DFT results

compound & space group & functional & formation energy per atom [eV atom⁻¹] & measured \\
\hline
tetragonal HCrO$_2$ & #87 & DFT-LDA & -1.75 & Cr2O3(H2O) (phase not stated): formation enthalpy -358 kcal/mol (298 K) \\
trigonal Bi$_2$YScO$_6$ & #156 & SevenNet-l3i5 (machine-learned potential) & -2.24 & - \\
hexagonal Zr$_6$FeTe$_2$ & #189 & MACE-MPA-0 (machine-learned potential) & -0.54 & - \\
cubic LiPtInGa & #216 & PET-OMAD-S (machine-learned potential) & -0.54 & - \\
Ge4SiC3 & P3m1 & DFT (PBEsol) & 1.10 & - \\
Ag2Hg & I4/mmm & PET-OMAD-S (machine-learned potential) & 0.01 & - \\
trigonal HfNb$_2$N$_3$ & #164 & PW91 & -1.28 & - \\
PbSnO3 & P4mm & DFT (PBE) & -1.34 & - \\